Computed values

r2SCAN meta-GGA gives Nb5Ga3 (I4/mcm) a calculated density of 8.32 g/cm^3, an energy relative to the most stable decomposition products of 10 meV/atom, an E_coh of 5.50 eV per atom and a DOS at E_F of 0.52 per eV per atom. r2SCAN+D4 gives GeNb3Te6 (Pnma) a calculated density of 6.88 g/cm^3, an energy relative to the most stable decomposition products of -1 meV/atom and a DOS at E_F of 0.32 per eV per atom. rev-vdW-DF2 predicts that TlBiO3 (Pna21) has a calculated density of 9.93 g/cm^3 and an energy relative to the most stable decomposition products of 19 meV/atom. r2SCAN meta-GGA predicts that CaNi3Zn2 (Cmmm) has a calculated density of 6.61 g/cm^3, an energy relative to the most stable decomposition products of -16 meV/atom, an E_coh of 3.42 eV per atom and a DOS at E_F of 0.41 per eV per atom. r2SCAN+rVV10 gives beta-gallium oxide hydroxide a calculated density of 5.47 g/cm^3, an energy relative to the most stable decomposition products of 10 meV/atom and an E_coh of 4.54 eV per atom. Measurements on GaO(OH) (phase not stated) find a density of 5.23 g/cm³ (orthorhombic). r2SCAN+rVV10 predicts that Ba3SiO5 (tribarium silicate) (I4/mcm) has a calculated density of 5.84 g/cm^3, an energy relative to the most stable decomposition products of -10 meV/atom and an E_coh of 6.09 eV per atom. r2SCAN+rVV10 predicts that CdGaAsS (Pca21) has a calculated density of 5.08 g/cm^3, an energy relative to the most stable decomposition products of 19 meV/atom and an E_coh of 3.21 eV per atom. r2SCAN meta-GGA predicts that CaLu2Se4 (Pnma) has a calculated density of 6.49 g/cm^3, an energy relative to the most stable decomposition products of 13 meV/atom and an E_coh of 5.13 eV per atom. Measurements on CaLu2Se4 (rhombohedral) find a density of 6.1 g/cm³ (X-ray).